Calculated properties

wurtzite AlN (P63mc), interstitial H, charge 0, spin 1/2, about C3v symmetry, nucleus: Al with 4 N at 1.88 to 1.90 Å, 3.69 Å from the atom with the most spin, mean of 3 alike / HSE06 (remark: this charge is never the stable one; the isotropic part lacks core polarization) / isotropic ²⁷Al HFCC 5.41 MHz / b(²⁷Al) = (A∥ − A_iso)/2 0.59 MHz
α-Al2O3 (R-3c), vacancy of O next to a vacancy of O, charge -1, spin 1/2, about Ci symmetry, nucleus: Al with 3 O at 1.88 to 2.06 Å, with the most spin, mean of 2 alike / PBEsol on HSE06 geometries (remark: the isotropic part lacks core polarization) / isotropic ²⁷Al HFCC 243 MHz / b(²⁷Al) = (A∥ − A_iso)/2 22.2 MHz